compound & space group & system & theory & remark & ²⁹Si isotropic hyperfine coupling constant [MHz] & ²⁹Si dipolar hyperfine coupling T (A∥ = a_iso + 2T) [MHz] \\
\hline
diamond cubic Si & Fd-3m & C on Si's site next to interstitial N, charge 0, spin 1/2, about C1 symmetry, nucleus: Si with 1 N at 1.79 Å and 3 Si at 2.33 to 2.45 Å, 3.05 Å from the atom with the most spin & r2SCAN on HSE06 geometries & the isotropic part lacks core polarization & -56.3 & -1.68 \\
3C-SiC & F-43m & O on C's site, 3C polytype, charge +1, spin 1/2, about Td symmetry, nucleus: Si with 4 C at 1.88 to 1.92 Å, 2.99 Å from the atom with the most spin, mean of 12 alike & PBEsol on HSE06 geometries & the cell is far too small for this state; the isotropic part lacks core polarization & -1.09 & -0.36 \\
alpha-quartz SiO2 & P3221 & As on Si's site next to interstitial F, charge +1, spin 1/2, about C1 symmetry, nucleus: Si with 4 O at 1.59 to 1.65 Å, 2.88 Å from the atom with the most spin & PBEsol on HSE06 geometries & the isotropic part lacks core polarization & 10.9 & 0.78 \\
β-Si₃N₄ & P6₃/m, No. 176 & Feᵢ, charge 0, spin 1, about S6 symmetry, nucleus: Si with 4 N at 1.73 to 1.74 Å, 4.53 Å from the atom with the most spin, mean of 6 alike & PBEsol on HSE06 geometries & the isotropic part lacks core polarization & 0.91 & -0.24 \\
Si2N2O & Cmc21 & N on O's site next to a vacancy of O, charge +2, spin 1/2, about Cs symmetry, nucleus: Si with 1 O at 1.62 Å and 3 N at 1.72 to 1.73 Å, 3.22 Å from the atom with the most spin, mean of 2 alike & PBEsol on HSE06 geometries & the isotropic part lacks core polarization & 2.56 & -0.28 \\